DFT results

RPBE//rev-vdW-DF2 predicts that iodine loss from adsorbed SiI4 (SiI4* → SiI3* + I*) on the Si/Ti-terminated C54-TiSi2(131) slab with bulk axes a < b < c (remark: it probably has a faster way to split; no saddle, as the path falls straight to the products; a reactant or product has no intact minimum) has a maximum energy along the proposed reaction path, relative to the gas-phase reactant of -1.23 eV. r2SCAN gives regular gallium-oxygen bond near the interface of amorphous Al2O3 on amorphous In3GaZn2O8 (0.4 Å into the amorphous Al2O3 from interface 1, total charge 0, reaction: Ga-O + NH3 → Ga-NH2 + H-O) (remark: one path at one site in one model; a doubtful saddle; no saddle lies above both ends; not checked against measurements) an energy at the top of the minimum-energy path relative to the unreacted neutral site and isolated NH3 of 1.64 eV. r2SCAN gives an O atom (bonded to 1 In, 1 Ga and 2 Zn; 3.43 Å from the defect) at interstitial H (charge +1; as a hydroxyl; nearest metals Zn at 2.4 Å, Zn at 2.5 Å, Zn at 2.6 Å, In at 2.7 Å and Zn at 2.9 Å) in amorphous-phase InGaZnO4 (remark: not checked against measurements; a learned potential made the glass; includes a lasting rearrangement of the glass; without the cell's charged background, about 0.2 eV higher per unit of positive charge; with the core hole its sign may differ) an O 1s BE shift (initial state only) vs. mean O BE of the defect-free film of 0.04 eV and an initial-state oxygen 1s core-electron binding energy minus that of the same atom without the defect of 0.00 eV. PBE0-D3(BJ)//ωB97X-D3(BJ) predicts that the capture of a free electron by vapor-phase GeF3(OH) with dissociation to GeF3⁻ + OH (remark: not checked against measurements) has a thermochemical threshold Eth(0 K) of 0.58 eV.